First-principles data

Crystal  System  Method  Remark  ⁷¹Ga quadrupolar coupling constant C_Q [MHz]
amorphous InGaZnO4  Ga atom (bonded to 5 O; 2.55 Å from the defect) at interstitial H (charge -1; as a hydroxyl; nearest metals Ga at 2.6 Å, Zn at 2.6 Å, Zn at 2.8 Å, In at 2.9 Å and In at 3.1 Å)  LAK on r2SCAN geometries  such values missed their lab check; a learned potential made the glass; metals trap two of the electrons, and in HSE06 such forms are almost never as stable as charge +1  -15.4